Calculated properties

V₅Sb₄ [I4/m, tetragonal] was studied in r²SCAN, where its ΔHf equals -0.21 eV per atom.
cubic double perovskite Ba₂ZnReO₆ was studied in r²SCAN, where its ΔHf equals -2.40 eV per atom.
Within r²SCAN, LiZrPd₆ [Fm3̄m, cubic] is found to have a ΔHf of -0.52 eV per atom.
CeGa₄ [Imma, orthorhombic] was studied in r²SCAN, where its ΔHf equals -0.47 eV per atom.